r2SCAN+SOC predicts that Ti4Se7Te (#156) has a DOS within ~0.4 eV of EF of 0.353 states/eV per atom.
HSE06 hybrid DFT predicts that NaBe2Zn2P3 (C2/m) (R-3m order with 67% unlike pairs) has an atomic volume of 17 Å³ per atom.
optB88-vdW predicts that alpha-WB (I41/amd) (remark: doubtful: it includes the strain energy of another functional's geometry) has an E_form of -0.3 eV atom⁻¹. Experimentally, it has a formation enthalpy of -71.1 kJ/mol (tetragonal, 298 K).
r2SCAN0 gives CaBaTi2O6 (#99) (on the lattice of CaPbTi2O6) a calculated Eg of 4.4 eV.
r2SCAN meta-GGA predicts that ScGa2AlN4 (#25) (remark: doubtful) has a hole effective mass (harmonic mean over directions) of 1.369 m_0.
HSE06 hybrid DFT gives Ti3Ni2Si3Ge (#8) a DOS within ~0.2 eV of EF of 0.280 states/eV per atom.
r2SCAN+D3(BJ) gives Sr3Bi2S4Te2 (#166) an a of 4.258 angstrom, a c-axis length of 61.83 angstrom, a D_calc of 5.463 g cm⁻³ and a nearest-neighbor distance averaged over all atoms of 3.006 angstrom.
SevenNet-0+D3(BJ) (machine-learned potential) predicts that XeBr2 (#139) (remark: doubtful: it relaxed to a cell whose proportions differ from the given one's by over 8%) has an elastic stiffness coefficient c11 of 17.66 GPa, an elastic stiffness coefficient c12 of 19.49 GPa, an elastic stiffness coefficient c13 of 5.92 GPa, an elastic stiffness coefficient c33 of 51.59 GPa and an elastic stiffness coefficient c44 of -0.73 GPa.
r2SCAN+rVV10 gives LuClAt2 (#160) a hole effective mass (harmonic mean over directions) of 0.470 m_0.
DFT (PBEsol) gives scheelite-type KTcO4 (+1.6% biaxial strain in the (001) plane, other dimensions held) (remark: without LO-TO splitting) a highest phonon wavenumber at q = 0 (without LO–TO splitting) of 920 cm^-1.
HSE06 hybrid DFT gives Nb3Ti2Se7Te3 (#156) a DOS within ~0.4 eV of EF of 0.375 states/eV per atom.
r2SCAN meta-GGA predicts that HfZr2Ag3 (I4/mmm) has a D_calc of 9.743 g cm⁻³, a nearest-neighbor distance averaged over all atoms of 3.004 angstrom, an a of 4.255 angstrom, a c-axis length of 25.78 angstrom and an avg. NN distance at the Ag site (8 neighbors) of 3.009 angstrom.
TPSS gives RuNiCu (#44) (+0.8% uniaxial strain along [010]) a DOS within ~0.2 eV of EF of 1.487 states/eV per atom and an average Fermi velocity of 2.055 10⁵ m/s.
PET-OMat-S (machine-learned potential) predicts that Co4NiCu3 (#166) (+1% biaxial strain in the (10-10) plane) has an atomic volume of 11 Å³ per atom.
MACE-MPA-0 (machine-learned potential) gives Mn2Al (#139) (+0.5% biaxial strain in the (110) plane) an atomic volume of 12 Å³ per atom.
DFT (PBEsol) predicts that Sr2IrCoSi2 (#115) (remark: without LO-TO splitting) has a highest phonon wavenumber at q = 0 (without LO–TO splitting) of 419 cm^-1.